Calculated properties

With r²SCAN+D3(BJ), we obtain for Be3Zn3S5Se in P3m1 (-1% biaxial strain in the (0001) plane) a calculated bandgap of 2.40 eV. Calculations on AlGa2P2As in Cm with HSEsol yield a calculated bandgap of 2.05 eV. Calculations on Zr2SiSb3 in P-4m2 with r²SCAN-L yield a calculated bandgap of 0.00 eV. With DFT-r2SCAN, we obtain for PbCd4STe4 in R3m (in the Cd4HgSTe4 lattice) a calculated bandgap of 1.02 eV. Calculations on Ir2CaBaGe6 in Amm2 with HSEsol+SOC yield a calculated bandgap of 0.00 eV. With DFT (LDA), we obtain for scheelite-type ZrGeO4 (-1.5% (001) biaxial strain) a calculated bandgap of 4.07 eV. With DFT-HSE06, we obtain for Y2GaAg in Fm-3m a calculated bandgap of 0.00 eV. Calculations on Ni2Cd3 in P-3m1 with DFT-PBEsol yield a calculated bandgap of 0.00 eV.